Calculated properties

When Ni substituting for Rh at the Σ3 (111)[1-10] symmetric tilt grain boundary in CsCl-type RhAl (one solute atom per 0.61 nm²) is calculated with r2SCAN (remark: not checked against measurements), the E_seg,min (from a substitutional site in bulk RhAl, negative if bound) is -0.20 eV.